{"formula": "monoclinic Nb3W2Ge3", "sg": "#12", "xc": "DFT-r2SCAN", "enthalpy of formation [eV per atom]": -0.29}
{"formula": "triclinic AgFeF5", "sg": "#2", "xc": "DFT-r2SCAN", "enthalpy of formation [eV per atom]": -2.02}
{"formula": "rhombohedral LuY2H4", "sg": "#166", "xc": "DFT-r2SCAN", "enthalpy of formation [eV per atom]": -0.66}
{"formula": "hexagonal Hf3Zr2NiSn3", "sg": "#193", "xc": "DFT-r2SCAN", "enthalpy of formation [eV per atom]": -0.52}
{"formula": "Heusler LiIrGa2", "xc": "DFT-PBE", "enthalpy of formation [eV per atom]": -0.48}
{"formula": "orthorhombic RbAlS2", "sg": "#70", "xc": "r2SCAN+rVV10", "enthalpy of formation [eV per atom]": -1.51}
{"formula": "hexagonal TlIrS2", "sg": "#194", "xc": "r2SCAN+rVV10", "enthalpy of formation [eV per atom]": -0.45}
{"formula": "tetragonal LiAlSiS4", "sg": "#82", "xc": "HSEsol", "enthalpy of formation [eV per atom]": -1.13}
{"formula": "hexagonal Li3Ni9BC2", "sg": "#189", "xc": "DFT-r2SCAN", "enthalpy of formation [eV per atom]": -0.08}
{"formula": "orthorhombic TiTa5Be2B", "sg": "#42", "xc": "DFT-r2SCAN", "enthalpy of formation [eV per atom]": -0.30}
{"formula": "cubic Ra2SrMoO6", "sg": "#225", "xc": "DFT-r2SCAN", "enthalpy of formation [eV per atom]": -2.81}
{"formula": "tetragonal Zr2AlSi2", "sg": "#127", "xc": "DFT-r2SCAN", "enthalpy of formation [eV per atom]": -0.69}